Crystal; Symmetry; Method; Lowest optical phonon at the zone centre (negative if imaginary) [cm⁻¹]
CuCoTi6; I4/mmm, No. 139; PET-OMat-S (machine-learned potential); 111.7
BaCuSe2; P4/nmm; PBEsol; 41.89
Pt4RuW5; P4/mmm, No. 123; PBEsol; 50.29
HfPtS3Se; Pm; rVV10; 62.11